First-principles data

DFT (PBEsol) gives the (010) surface of Pd3Ge [Pnma] (7.8 Å film) a calculated band gap of 0.0 eV.

HSE12s gives the (0001) facet of ZrTi₂Ni₉ [R3̄m] (6.2 Å thick film) a calculated band gap of 0.0 eV.

HSE06 hybrid DFT gives the (100) facet of ordered GaP₀.₂Sb₀.₈ [Imm2] (8.5 Å thick film) a calculated band gap of 1.3 eV.

HSE03 gives WAl [Fd3̄m] a calculated band gap of 0.0 eV.